First-principles data

CFICF + F⁺ + 2e⁻ channel in the electron ionization of gas-phase C₂F₃I, parent molecule: trifluoroiodoethylene by ωB97M-V//ωB97X-D3(BJ) -> thermodynamic threshold energy at 0 K 22.88 eV